{"formula": "ZrO₂(1̄11) (monoclinic, hydroxylated, bridging OH at 4.5 nm⁻²)", "case": "Hf atom (in C6H17HfN2O; bonded to 2 N and O, and to 2 O of the surface) of the adsorbed product of the step O-Hf(NEtMe)3* + H2O → O-Hf(NEtMe)2(OH)* + HNEtMe (earlier: Hf(NEtMe)4 binds at O-H and loses NEtMe as HNEtMe), surface concentration Γ = 0.75 nm⁻²", "xc": "r2SCAN+rVV10", "remark": "the product may have lower forms", "Hf-N bond length (min) [Å]": 2.06, "max. Hf-N bond distance [Å]": 2.16, "r(Hf-O) [Å]": 2.10, "minimum adsorbate–substrate bond length d(Hf–O) [Å]": 1.90, "max. Hf-O bond length (adsorbate-substrate) [Å]": 2.18, "perpendicular height above the outermost heavy atom of the adsorbate-free substrate [Å]": 1.1}